## Au3Nb [P4/mmm, No. 123]
r2SCAN meta-GGA results
DOS near E_F (about ±0.2 eV): 0.540 states/eV per atom
mean carrier speed at the Fermi energy: 6.282 10⁵ m/s
Drude plasma energy ħω_p averaged over directions: 6.271 eV
Drude plasma frequency for light polarized in the basal plane: 6.991 eV
free-carrier plasma energy in the c direction: 4.495 eV
orientationally averaged ρλ figure of merit: 9.554 10⁻¹⁶ Ω m²

## ordered In0.25Ga0.75P0.75As0.25 [P3m1, No. 156]
HISS results
calculated VBM–CBM gap: 1.83 eV

## Al2RhRu3Ti2 [I-4m2, No. 119]
GGA-PBEsol results
DOS near E_F (about ±0.2 eV): 0.490 states/eV per atom
Voigt–Reuss–Hill shear modulus: 109.5 GPa
Young's modulus E in the Hill approximation: 283.1 GPa
single-crystal elastic constant C11: 369.5 GPa
single-crystal elastic constant C12: 161.4 GPa
single-crystal elastic constant C13: 150.8 GPa

## ordered Zr0.5Ti0.5Zn2 [F-43m, No. 216]
r2SCAN+rVV10 results
average volume per atom: 15.5 Å^3/atom

## CoCu4Ta [F-43m, No. 216]
GGA-PBEsol results
remark: without LO-TO splitting
highest phonon wavenumber at q = 0 (without LO–TO splitting): 424 cm⁻¹

## AuPd2Sn2 [P-3m1, No. 164]
r2SCAN+SOC results
average volume per atom: 19.7 Å^3/atom

## Sr6SnPbNF [F-43m]
DFT-LDA results
average volume per atom: 26.6 Å^3/atom

## ZnHg3S4 [I-42m]
HSE06 hybrid DFT results
calculated VBM–CBM gap: 0.97 eV

## Sr2PdSe [R-3m]
vdW-DF2 results
calculated VBM–CBM gap: 0.94 eV

## AgZr3 [Pm-3n, No. 223]
r2SCAN-L results
formation energy: 0.02 eV per atom

## NbSiW [Fmmm, No. 69]
PET-OMat-S (machine-learned potential) results
bulk modulus B: 233 GPa

## ordered VS0.5Te1.5 [P-3m1, No. 164]
rVV10 results
net magnetization: 0.26 μ_B/atom

## TaSn [P6/mmm]
HSE06 hybrid DFT results
remark: doubtful: it includes the strain energy of another functional's geometry
formation energy: -0.02 eV per atom

## ordered Ge0.5Si0.5O2 [Cmmm, No. 65], under 6 GPa
r2SCAN meta-GGA results
lowest optical-branch frequency at the BZ center (negative for an imaginary mode): 187.7 cm⁻¹
average lattice thermal conductivity at 300 K: 64.70 W/(m·K)
Tr(κ_L)/3 at 300 K with zero isotopic mass variance: 68.49 W/(m·K)

## ordered Ta0.5Nb0.5Au4 [Cmmm, No. 65]
r2SCAN meta-GGA results
remark: without LO-TO splitting
highest phonon wavenumber at q = 0 (without LO–TO splitting): 205 cm⁻¹

## MgSb2Sr2 [Cmc2_1, No. 36]
DFT-LDA results
remark: doubtful: it includes the strain energy of another functional's geometry
formation energy: -0.96 eV per atom